rev-vdW-DF2 run on a-SiO2 terminated by OH at an areal density of 4.1 nm⁻², band of the C-H stretch of CH2 bonded to C and N (the higher in wavenumber of 2 such; one mode per cell) at the reacting site before the step O-H* + O-Hf(NEtMe)3* → (O)2Hf(NEtMe)2* + HNEtMe (earlier: Hf(NEtMe)4 binds at O-H and loses NEtMe as HNEtMe), cell area 1.5 nm² (remark: not checked against measurements; one small patch, and a learned potential made the glass) finished: infrared band strength per cell for out-of-plane polarisation = 7.3 km/mol
rev-vdW-DF2 run on hydroxylated (001)-oriented monoclinic HfO2 surface with 7.6 × 10¹⁴ bridging OH/cm², band of the antisymmetric C-H stretch of CH3 bonded to Si (6 modes per cell) at the reacting site after the step O-H* + SiMe3(NMe2) → O-SiMe3* + HNMe2, cell area 1.1 nm² (remark: not checked against measurements; the product may have lower forms) finished: infrared band strength per cell for out-of-plane polarisation = 21 km/mol
rev-vdW-DF2 run on clean (2 × 1) Si(001) surface, band of the Sb-H stretch of SbH2 bonded to Si (the lower in wavenumber of 2 such; one mode per cell) at the reacting site after the step SbH3(g) → SbH2* + H* (at the two atoms of one dimer (bare Si and bare Si)), cell area 2.4 nm² (remark: not checked against measurements; the product may have lower forms) finished: infrared band strength per cell for out-of-plane polarisation = 2.9 km/mol
PBEsol run on clean Si0.75Ge0.25(001)-2×1, band of the twist of SiH2 bonded to two Si (mixed with the wag of SiH2 bonded to two Si; one mode per cell) at the reacting site after the step Si2H6(g) → Si2H5* + H* (at the two atoms of one dimer (bare Si and bare Si)), cell area 2.4 nm² (remark: not checked against measurements; the product may have lower forms) finished: infrared band strength per cell for out-of-plane polarisation = 0.0 km/mol